Calculated properties

[PET-OMat-S (machine-learned potential)] PbGe7 (space group P-4m2): Hill shear modulus = 30.14 GPa, Hill-averaged Young's modulus = 75.21 GPa, c11 = 92.42 GPa, c12 = 20.57 GPa, c13 = 35.55 GPa, c33 = 78.49 GPa
[EAM (force field)] Ti3Pd5 (space group P4/mmm) (remark: doubtful: it relaxed to a cell whose proportions differ from the given one's by over 8%): Hill shear modulus = 28.53 GPa, Hill-averaged Young's modulus = 80.54 GPa, c11 = 155.2 GPa, c12 = 151.3 GPa, c13 = 148.5 GPa, c33 = 156.1 GPa
[MACE-MPA-0 (machine-learned potential)] Co3BSn (space group Pm-3m): Hill shear modulus = 81.33 GPa, Hill-averaged Young's modulus = 212.4 GPa, c11 = 350.4 GPa, c12 = 98.34 GPa, c44 = 60.21 GPa, ν_VRH = 0.306
[PET-OMat-S (machine-learned potential)] SrScS2 (space group Imma), C2/m ordered phase: Hill shear modulus = 42.18 GPa, Hill-averaged Young's modulus = 104.6 GPa, highest Γ-point phonon frequency of the simulation cell = 315.4 cm^-1, relative energy E_rel (reference: R-3m ordering) = 72.50 meV per atom, ν_VRH = 0.240, polycrystalline longitudinal sound velocity = 5.799 km/s
[SevenNet-0 (machine-learned potential)] Fe4PtCo3 (space group C2/m): Hill shear modulus = 52.93 GPa, Hill-averaged Young's modulus = 146.2 GPa, ν_VRH = 0.381, polycrystalline longitudinal sound velocity = 5.139 km/s, polycrystalline transverse sound velocity = 2.256 km/s, Debye temperature from elastic constants = 332.3 K
[MACE-MPA-0 (machine-learned potential)] CrHfCN (space group P2_1/c): Hill shear modulus = 130.2 GPa, Hill-averaged Young's modulus = 327.4 GPa, highest Γ-point phonon frequency of the simulation cell = 659.3 cm^-1, relative energy E_rel (reference: I-4m2 ordering) = 16.89 meV per atom, ν_VRH = 0.257, polycrystalline longitudinal sound velocity = 6.189 km/s
[SevenNet-l3i5 (machine-learned potential)] LaBiIn2O6 (space group P-6m2): Hill shear modulus = 46.23 GPa, Hill-averaged Young's modulus = 123.5 GPa, c11 = 190.0 GPa, c12 = 106.1 GPa, c13 = 96.81 GPa, c33 = 159.4 GPa
[PET-MAD-S 1.6 (machine-learned potential)] Ti6N6TeS2 (space group P-31m): Hill shear modulus = 77.46 GPa, Hill-averaged Young's modulus = 201.3 GPa, c11 = 275.8 GPa, c12 = 148.6 GPa, c13 = 93.53 GPa, c33 = 286.2 GPa
[PET-OMat-S (machine-learned potential)] CaLaGdCu6 (space group P6_3/mmc): Hill shear modulus = 19.05 GPa, Hill-averaged Young's modulus = 51.92 GPa, highest Γ-point phonon frequency of the simulation cell = 217.1 cm^-1, relative energy E_rel (reference: P-6m2 ordering) = -2.039 meV per atom, ν_VRH = 0.363, polycrystalline longitudinal sound velocity = 3.635 km/s
[PET-OMat-S (machine-learned potential)] Ni3CoInBi (space group P-6m2): Hill shear modulus = 24.63 GPa, Hill-averaged Young's modulus = 69.49 GPa, c11 = 184.6 GPa, c12 = 155.5 GPa, c13 = 63.96 GPa, c33 = 233.2 GPa
[SevenNet-0+D3(BJ) (machine-learned potential)] CdSbI (space group P21/m) (remark: doubtful: the cell is unstable against strain in DFT): Hill shear modulus = 4.97 GPa, Hill-averaged Young's modulus = 13.71 GPa, ν_VRH = 0.378
[MACE-MPA-0 (machine-learned potential)] Sc4Pd4SnPb (space group P4/mbm): Hill shear modulus = 35.19 GPa, Hill-averaged Young's modulus = 92.86 GPa, highest Γ-point phonon frequency of the simulation cell = 212.2 cm^-1, relative energy E_rel (reference: P4/m ordering) = -0.666 meV per atom, ν_VRH = 0.319, polycrystalline longitudinal sound velocity = 4.106 km/s
[r2SCAN] InTlF6 (space group R-3), fixed BiTlF6 cell: Hill shear modulus = 18.15 GPa, Hill-averaged Young's modulus = 34.08 GPa, c11 = 22.52 GPa, c12 = -11.15 GPa, c13 = 10.64 GPa
[r2SCAN] USb (space group P63/mmc), started as wurtzite (remark: doubtful): Hill shear modulus = 7.09 GPa, Hill-averaged Young's modulus = 19.31 GPa, ν_VRH = 0.362
[PBEsol] MoNi2Si2 (space group I4/mmm): Hill shear modulus = 50.70 GPa, Hill-averaged Young's modulus = 141.3 GPa, c11 = 243.1 GPa, c12 = 230.1 GPa, c13 = 176.4 GPa, c33 = 333.3 GPa
[PBEsol] Sr2Te3 (space group P-1): Hill shear modulus = 11.82 GPa, Hill-averaged Young's modulus = 31.22 GPa, ν_VRH = 0.321, polycrystalline longitudinal sound velocity = 2.950 km/s, polycrystalline transverse sound velocity = 1.514 km/s
[PET-MAD-S 1.6+D3(BJ) (machine-learned potential)] CsNa2TaSe4 (space group I-42m): Hill shear modulus = 5.84 GPa, Hill-averaged Young's modulus = 16.08 GPa, c11 = 41.13 GPa, c12 = 19.24 GPa, c13 = 12.18 GPa, c33 = 30.08 GPa
[CHGNet 0.3.0 (machine-learned potential)] BaCoNi3O8 (space group R-3m): Hill shear modulus = 20.19 GPa, Hill-averaged Young's modulus = 55.32 GPa, c11 = 138.5 GPa, c12 = 69.68 GPa, c13 = 38.26 GPa, c33 = 93.58 GPa
[EAM (force field)] W2CoAl3 (space group R-3m) (remark: doubtful: it relaxed to a cell whose proportions differ from the given one's by over 8%): Hill shear modulus = 60.92 GPa, Hill-averaged Young's modulus = 164.3 GPa, c11 = 255.3 GPa, c12 = 139.9 GPa, c13 = 138.7 GPa, c33 = 287.9 GPa
[PET-OMat-S (machine-learned potential)] ordered CaZn2Al0.5Ga1.5 (space group C222), fixed Ca2Zn4AlSn3 cell: Hill shear modulus = 11.49 GPa, Hill-averaged Young's modulus = 29.63 GPa, ν_VRH = 0.289, polycrystalline longitudinal sound velocity = 3.033 km/s, polycrystalline transverse sound velocity = 1.652 km/s, Debye temperature from elastic constants = 193.5 K
[SevenNet-0 (machine-learned potential)] YTaBi2O8 (space group Immm): Hill shear modulus = 49.53 GPa, Hill-averaged Young's modulus = 131.8 GPa, highest Γ-point phonon frequency of the simulation cell = 751.9 cm^-1, ν_VRH = 0.331, polycrystalline longitudinal sound velocity = 5.073 km/s, polycrystalline transverse sound velocity = 2.550 km/s
[EAM (force field)] Ni3CuAl2 (space group P3m1) (remark: doubtful: it relaxed to a cell whose proportions differ from the given one's by over 8%): Hill shear modulus = 29.35 GPa, Hill-averaged Young's modulus = 76.47 GPa, c11 = 117.6 GPa, c12 = 44.82 GPa, c13 = 31.52 GPa, c33 = 130.4 GPa
[PET-OMat-S (machine-learned potential)] Ca2MgCu2 (space group Immm): Hill shear modulus = 19.11 GPa, Hill-averaged Young's modulus = 49.43 GPa, ν_VRH = 0.293, polycrystalline longitudinal sound velocity = 4.425 km/s, polycrystalline transverse sound velocity = 2.394 km/s, Debye temperature from elastic constants = 279.4 K
[PET-OMat-S (machine-learned potential)] TiNbGe2Si2 (space group F222): Hill shear modulus = 100.9 GPa, Hill-averaged Young's modulus = 245.0 GPa, ν_VRH = 0.214, polycrystalline longitudinal sound velocity = 6.714 km/s, polycrystalline transverse sound velocity = 4.048 km/s, Debye temperature from elastic constants = 535.8 K